ZnO (space group P63mc) with 2.08% Sn occupancy of the Zn sites (8.8×10²⁰ Sn atoms per cm³), neutral dopants arranged periodically, fixed undoped r2SCAN cell, without spin-orbit interaction by DFT-r2SCAN (remark: not checked against measurements) => computed center of gravity of the in-gap impurity band relative to the valence-band maximum 1.54 eV, computed E_bottom(in-gap impurity band) − E_V 0.91 eV, computed highest energy of the in-gap dopant band relative to the VB edge 1.70 eV, fractional occupancy f of the in-gap impurity band 100 %, dopant (Sn) contribution to the in-gap defect band 20 %, fraction of the in-gap impurity band localized on the nearest neighbors of Sn 37 %
Σ5 (310)[001] symmetric tilt coincidence-site-lattice boundary in CsCl-type RhAl with Mn occupying the Al site, solute coverage of one atom per 0.84 nm² by DFT-PBEsol (remark: not checked against measurements) => Δ(2γ_int) per solute atom in the Rice-Wang model, solute at its most stable site on either fracture surface (negative = embrittling) 0.21 eV
α-Si3N4 (P31c, #159), interstitial boron atom (B_i) by DFT-r2SCAN (remark: the guest may have taken a host atom's site) => nearest-neighbour B–N distance, charge state +1 1.49 Å
Ga dangling bond with two As and one O back-bond near the Al2O3/Ga-terminated GaAs(001) interface, 0.5 Å into the GaAs from interface 2, the lower cation-terminated (001) face of GaAs against Al2O3, total charge 0, reaction: among the atoms of Ga• + HCl, a step that breaks Ga-As, O-Al, O-Al and O-H and forms Ga-H, Al-O and O-Al by r2SCAN+rVV10 (remark: one path at one site in one model; an end point may not be fully relaxed; may include a change elsewhere in the stack; not checked against measurements) => ΔE(∞), reactants and products each at infinite separation 0.52 eV
protolytic elimination of HF from InF3 + N2H4 to form In(NH2NH)F2 in the gas phase by ωB97X-D3(BJ) => bond length r(In–F) (reactant 1, reacting bond) 1.92 Å, Mayer bond order of the reacting In-F bond in the first reactant 0.91, Hirshfeld atomic charge on indium in reactant 1 0.99 e, H–N interatomic distance for the bond undergoing reaction in the second reactant 1.02 Å, Mayer bond index for the H-N bond that reacts in the second reactant 0.99
single Hf dopant replacing a host atom 1.5 Å under the W(100) surface by BEEF-vdW on rescaled rev-vdW-DF2 geometries (remark: the same calculation in rev-vdW-DF2 missed its lab check on pure metals) => substitution energy of Hf for W relative to bulk Hf and bulk W 0.14 eV, segregation energy E_seg with respect to the same type of site at a depth of 4.6 Å (negative if this site is favoured) -0.07 eV
gas-phase dissociative electron attachment e⁻ + BMe2(OEt) → BMe2 + OEt⁻ by PBE0-D3(BJ)//ωB97X-D3(BJ) (remark: not checked against measurements) => thermodynamic threshold energy at 0 K 4.10 eV
Al(MeCp) adsorbed on Al/Sc-terminated Al3Sc(111) by rev-vdW-DF2 (remark: this method missed its lab check on binding energies) => Gibbs free energy change on adsorption (harmonic) at 200 °C and 10 Pa -0.56 eV, Gibbs free energy change on adsorption (harmonic) at 300 °C and 10 Pa -0.30 eV, Gibbs free energy change on adsorption (harmonic) at 400 °C and 10 Pa -0.05 eV
amorphous WO3 with 4.1 OH per nm² (a model of tungsten's native oxide), HfCl4 adsorbed on a full inhibitor layer of acetic acid (bound by AcOH + OH* → C2H3O2* + H2O; 3.4 per nm²), 1.46 nm² cell, gas at 10 Pa by transition-state theory on r2SCAN+rVV10 (remark: not checked against measurements; one patch of a glass that a learned potential made; with estimated vibrations) => log₁₀ of the equilibrium fractional surface coverage of the undissociated molecule at 250 °C, reactions excluded -0.9
W segregated at the fcc Ir Σ5 (310)[001] symmetric tilt GB, substitutional (Ir replaced), solute loading 4.28 atoms per nm² by PBEsol + Landauer transport (remark: the same calculation in r2SCAN missed its lab check on pure metals' clean boundaries; may not be converged) => change in specific resistance relative to the clean grain boundary 0.175 fΩ m², resistance-area product 0.959 fΩ m², average reflection probability R 66.3 %, Landauer conductance per unit cross-sectional area 0.6921 ×10¹⁵ S/m²
HF adsorbed on fluorinated rutile TiO2(110), with 5.2 terminal F and 5.2 bridging F per nm², coverage 0.87 per nm², intact by r2SCAN+rVV10 (remark: the surface is metastable, as it has a lower form) => deformation energy of the substrate 0.05 eV, adsorbate preparation energy 0.00 eV, adsorbate-slab interaction energy, excluding deformation energies -0.35 eV, E_c^nl contribution to E_ads -0.08 eV, ΔZPE_ads 0.06 eV, highest adsorbate harmonic frequency 3876 cm^-1
substitutional Si on the Ni site at the Σ3 (112)[1-10] symmetric tilt grain boundary of CsCl-type NiAl, solute coverage of one atom per 0.80 nm² by DFT-PBEsol (remark: not checked against measurements) => segregation energy at the most stable site, relative to a substitutional site in bulk NiAl (negative = favorable segregation) -0.58 eV
polar orthorhombic (Pca21) Hf0.5Zr0.5O2 with La on 3.12% of the cation sites and F on 1.56% of the anion sites, stress-free, one quasi-random Zr16Hf15LaO63F cell by DFT (LDA) (remark: not checked against measurements) => computed bandgap energy (counting any defect levels) 4.02 eV
the reaction TiCpCl2* → TiCpCl* + Cl* on N/Ti-terminated TiN(100) by r2SCAN+rVV10//rev-vdW-DF2 (remark: this method puts whole depositions too far uphill) => surface reaction energy ΔE, each adsorbate in its own cell 0.49 eV
an isolated pair of neutral Li and Cu atoms, lowest electronic state found, classical scattering by the repulsive part of the potential, by centre-of-mass energy by scalar-relativistic r2SCAN (remark: not checked against measurements) => momentum-transfer cross section at 100 eV 1.48 Å², momentum-transfer cross section at 300 eV 0.755 Å², momentum-transfer cross section at 1000 eV 0.307 Å², momentum-transfer cross section at 3000 eV 0.119 Å²
adsorbate-free Si(001)-(2x1), band of the rock of SiH3 bonded to C (the higher in wavenumber of 2 such; 2 modes per cell) at the reacting site after the step SiH4(g) → SiH3* + H* (at the two atoms of one dimer (bare Si and bare C)), A_cell = 2.4 nm² by DFT-PBEsol (remark: not checked against measurements; the product may have lower forms; rough, from few k-points) => in-plane infrared intensity I_x + I_y per cell 1000 km/mol
amorphous In-Ga-Zn oxide (In:Ga:Zn = 2:1:1), Ga atom (bonded to 4 O; 3.68 Å from the defect) at an O vacancy (charge +2; the missing O was bonded to 2 In and 1 Ga; nearest metals In at 2.2 Å, Ga at 2.7 Å, Zn at 2.7 Å, In at 2.7 Å and Zn at 3.0 Å) by HSE06 on r2SCAN geometries (remark: such values missed their lab check; a learned potential made the glass) => ⁷¹Ga quadrupole coupling C_Q (eQV_zz/h) -21.0 MHz
Cl-covered Si(001)-2×1, reaction GeCl2(g) + Cl* → GeCl3* (insertion in a surface bond) at a surface Ge atom next to Ge, 2.36 nm² cell by r2SCAN+rVV10 => bond distance of the new Ge-Ge bond in the product state 2.44 Å, Ge–Cl distance for the bond formed in the reaction, in the product 2.16 Å
clean C54-TiSi2(001) surface, reaction butanal → C4H7O* + H* (by C-H scission), slab cell with a surface area of 1.57 nm² by RPBE//r2SCAN+rVV10 (remark: r2SCAN+rVV10 missed its lab check on barriers; other bonds change too; the slab has a lower form) => transition-state energy referenced to the reactants at infinite separation -0.31 eV
amorphous gallium zinc oxide with an atomic Ga:Zn ratio of 5:1, O atom (bonded to 2 Ga and 2 Zn; 3.36 Å from the defect) at an O vacancy (charge 0; the missing O was bonded to 3 Ga; nearest metals Ga at 1.5 Å, Ga at 1.9 Å, Ga at 2.5 Å, Ga at 3.1 Å and Ga at 3.5 Å) by LAK on r2SCAN geometries (remark: such values missed their lab check; a learned potential made the glass) => ¹⁷O C_Q -3.54 MHz
La2O3 (P-3m1), A-type structure, in tension along [10-10], other stresses relaxed by DFT-PBEsol => true tensile stress at 1% strain 0.88 GPa, true tensile stress at 2.5% strain 2.12 GPa, true tensile stress at 5% strain 3.86 GPa, true tensile stress at 7.5% strain 5.38 GPa, true tensile stress at 10% strain 6.73 GPa, true tensile stress at 12.5% strain 8.02 GPa
gas-phase dissociative ionization e⁻ + triaz → CH3CHNNNCH(CH3)2⁺ + CH3 + 2 e⁻, parent molecule: the neutral radical of the 1,3-diisopropyltriazenido ligand by r2SCAN-D4//ωB97X-D3(BJ) (remark: not checked against measurements) => thermodynamic threshold energy at 0 K 9.02 eV
the gas-phase protolysis SiH(CH3)3 + HI → SiI(CH3)3 + H2 by r2SCAN-D4//ωB97X-D3(BJ) (remark: the same calculation in ωB97M-V missed its lab check on activation energies) => enthalpy barrier at 298 K with respect to the free reactants on the singlet potential energy surface 103.5 kJ mol⁻¹
amorphous SiO2 surface with 4.1 fluorine atoms per square nanometer, etch step (*O)2SiF2 + COF2(g) → (*O)SiF3 + *OCOF (COF2 breaking the Si-O back bond), Si site with initial bond lengths Si-F 1.56, 1.58 Å and Si-O 1.60, 1.61 Å, breaking the 1.61 Å bond, 1.45 nm² cell by RPBE//r2SCAN+rVV10 (remark: r2SCAN+rVV10 missed its lab check on barriers; one patch of a glass that a learned potential made; one site of one small amorphous model; the surface is metastable, as it has a lower form) => barrier height ΔE‡ above the adsorbed pre-reaction complex 2.03 eV, ΔE‡ measured from the separated reactants 2.32 eV, ΔE‡_rev 1.77 eV, E_a,overall (largest value of later-state energy minus earlier-state energy) 2.32 eV
the gas-phase reaction SiH3(OiPr) → SiH2 + iPrOH by ωB97M(2)//PBE0-D3(BJ) (remark: not checked against measurements) => one-step activation enthalpy at 298 K 317.4 kJ mol⁻¹
peroxide-type STH defect (q = +2) in a-InGaZnO (In/Ga/Zn = 10/1/1), residing within a few Å of oxygen at the upper edge of the valence band, initially bound to zinc at 2.08 Å and to indium at 2.10, 2.11 and 2.21 Å by DFT-HSE06 (remark: a learned potential made the glass; not checked against measurements, and a related check on crystals missed; one site in one model) => (0/+2) thermodynamic transition level below the conduction band edge 1.31 eV, (0/+2) thermodynamic transition level above the valence band edge 0.77 eV
Ni adatom on free-standing 1H-WS2 monolayer with a W monovacancy by rev-vdW-DF2 on r2SCAN+rVV10 geometries (remark: the same calculation in r2SCAN+rVV10 missed its lab check) => E_ads at the most favorable site, referenced to the isolated atom, positive for binding 7.04 eV, transition-state energy relative to the isolated atom, for passage through the sheet -6.95 eV, most favorable site energy, adatom on the perfect sheet as reference -3.88 eV, energy of the penetration transition state referenced to the adatom on the pristine sheet -3.79 eV
the reaction 4/3 AlH3(N(CH3)3)(g) + 1/2 [RuCl4]2(g) → Ru(s) + 4/3 AlCl3(g) + 4/3 N(CH3)3(g) + 2 H2(g) by ωB97M-V with measured sublimation enthalpies (remark: this method missed its lab check) => reaction enthalpy ΔH at T = 298 K -6.55 eV
isolated neutral Mn–Lu diatomic system, lowest-lying state found, unrestricted orbitals by scalar-relativistic Hartree-Fock (remark: unlike r2SCAN's) => difference between the numbers of majority- and minority-spin electrons at 0.35 Å 0.00, difference between the numbers of majority- and minority-spin electrons at 1.2 Å 2, difference between the numbers of majority- and minority-spin electrons at 1.3 Å 2, difference between the numbers of majority- and minority-spin electrons at 1.4 Å 4, difference between the numbers of majority- and minority-spin electrons at 1.5 Å 4, difference between the numbers of majority- and minority-spin electrons at 1.6 Å 4
elementary step cyclo[CH(SiCl2)CHCHCHCH]_ads → Cp_ads + SiCl2_ads at the cobalt/silicon-terminated CoSi(100) surface by RPBE//rev-vdW-DF2 => forward activation barrier from the adsorbed reactant 0.47 eV
Ni(CH2CHCH2)2 adsorbed on Ni-terminated δ-Ni2Si(100) (axes b < a < c) by optB88-vdW//rev-vdW-DF2 (remark: the same calculation in rev-vdW-DF2 missed its lab check on binding energies) => Gibbs free energy change on adsorption (harmonic) at 200 °C and 10 Pa -1.35 eV, Gibbs free energy change on adsorption (harmonic) at 300 °C and 10 Pa -1.06 eV, Gibbs free energy change on adsorption (harmonic) at 400 °C and 10 Pa -0.78 eV
aqueous complex formation ([Pt(H2O)4]^2+ + SO4^2- = [Pt(SO4)(H2O)3] + H2O), ligand, in any protonation state: sulfate by LC-ωPBE-D3(BJ)/SMD//B3LYP-D4 with no outer waters (remark: the same calculation in ωB97M-V/SMD missed its lab check; the method's mean absolute error on like measurements is 8.8 log units) => common logarithm of the equilibrium binding constant at 25 °C 15.5